{"formula": "Zn7V3O12(SO4)(OH)3", "sg": "P63mc", "xc": "r2SCAN", "computed band gap [eV]": 3.01}
{"formula": "Sr2RuO5", "sg": "Pnma", "xc": "HSE06", "computed band gap [eV]": 1.54}
{"formula": "Sr6SnGe2", "sg": "Immm", "xc": "r2SCAN", "formation energy from the elements [eV atom⁻¹]": -0.60}
{"formula": "Hf6NiIr5", "sg": "Immm", "xc": "r2SCAN", "perceptual lightness L*": 71, "a*": 3, "CIE b*": 4, "CIELAB chroma C*": 4}